First-principles data

| Crystal | Symmetry | Case | Functional | ΔE vs. the undeformed cell [meV atom⁻¹] | Tension-positive uniaxial stress [GPa] |
|---|---|---|---|---|---|
| beta-lead dioxide | P4$_2$/mnm, tetragonal | ε_[001] = -1%, uniaxial | PW91 | 0.705 | -1.442 |